First-principles data

At the B2GP-PLYP-D3(BJ)//ωB97X-D3(BJ) level, the process WHF(g) + e⁻ → WF(g) + H⁺(g) + 2e⁻ (remark: not checked against measurements) shows a reaction threshold energy from thermochemistry at 0 K of 16.65 eV.
According to B2GP-PLYP-D3(BJ)//ωB97X-D3(BJ), the process TiOF2(g) + e⁻ → TiF2(g) + O⁺(g) + 2e⁻ (remark: not checked against measurements) has a reaction threshold energy from thermochemistry at 0 K of 20.59 eV.
According to ωB97M-V//ωB97X-D3(BJ), the gas-phase dissociative ionization e⁻ + HfMe(NMe2)2 → HfMe(NMe2) + NMe2⁺ + 2 e⁻ (remark: not checked against measurements; the spin-orbit correction may lower a closed shell slightly too much; a ground state's spin is unsure; the ion is taken intact, though it has a lower isomer) has a reaction threshold energy from thermochemistry at 0 K of 12.60 eV.
At the r2SCAN-D4//ωB97X-D3(BJ) level, the gas-phase ion-pair formation e⁻ + ZnMe(NiPr2) → Zn(NiPr2)⁺ + CH3⁻ + e⁻ (remark: not checked against measurements; a ground state's spin is unsure) shows a reaction threshold energy from thermochemistry at 0 K of 10.00 eV.
At the CCSD(T)//ωB97X-D3(BJ) level, the reaction Al(GeH3)Cl2(g) + e⁻ → AlCl2(g) + GeH3⁻(g) (remark: not checked against measurements) shows a reaction threshold energy from thermochemistry at 0 K of 1.38 eV.
According to ωB97M-V//ωB97X-D3(BJ), the gas-phase dissociative ionization e⁻ + InMe2(NSi2H6) → InMe(NSi2H6)⁺ + CH3 + 2 e⁻ (remark: not checked against measurements) has a reaction threshold energy from thermochemistry at 0 K of 9.07 eV.
According to r2SCAN-D4//ωB97X-D3(BJ), the gas-phase dissociative ionization e⁻ + ZrCl4(SMe2) → ZrCl4 + Me2S⁺ + 2 e⁻ (remark: not checked against measurements) has a reaction threshold energy from thermochemistry at 0 K of 9.12 eV.
According to ωB97M-V//ωB97X-D3(BJ), the gas-phase ion-pair formation e⁻ + CI3 → CI2⁺ + I⁻ + e⁻ (remark: not checked against measurements) has a reaction threshold energy from thermochemistry at 0 K of 7.13 eV.